Simulation summary

KRbAuBr3F (Pm) by r2SCAN -> mean distance between the F site and its first-shell neighbors 2.244 angstrom
CsRbHOF (No. 8) by PBEsol -> mean distance between the F site and its first-shell neighbors 2.766 angstrom